Computed values

| Formula | Space group | System | Method | Result |
|---|---|---|---|---|
| Bi3BrO4 | P4/mmm, no. 123 | - | M06 | theoretical direct band gap 3.341 eV; median energy of optical excitations 7.819 eV |
| Ga4SSb2Sn | I-42m, no. 121 | with the lattice vectors of Ga4SnSb2Se | r²SCAN0 | theoretical direct band gap 1.202 eV |
| BaMgAu2V2O8 | P-3 | - | SCAN+rVV10 | theoretical direct band gap 2.390 eV |
| Y2GeO5 | Cmc21 | +1% biaxial strain in the (001) plane | SCAN0 | theoretical direct band gap 4.880 eV |